Calculated properties

* BaCuO2 (space group P3121), neutral O vacancy, 36-atom cell: mBEEF electronic DOS in a window of about ±0.4 eV centered on the Fermi energy 0.495 states/eV per atom